DFT results

The reaction O-[C6H12BO2]* + MoO2Cl2 → O-MoOCl2(O[C6H12BO2])* at a full inhibitor layer of pinacolborane (bound by HBpin + H* → BC6H12O2* + H2; 2.8 per nm²), less one molecule per cell, on amorphous SiO2 with 4.1×10¹⁴ OH/cm² (1.45 nm² supercell, gas pressure 10 Pa) was studied in transition-state theory on r2SCAN+rVV10 (remark: not checked against measurements; one patch of a glass that a learned potential made; the product can fall back, so it assumes a further step that takes 1 s; the slab has a lower form; with estimated vibrations), where its log10(net TOF / s⁻¹) at 250 °C, without competing reactions equals -12.1, its log10(net TOF / s⁻¹) at 400 °C, without competing reactions equals -12.5 and its log10(net TOF / s⁻¹) at 550 °C, without competing reactions equals -12.8.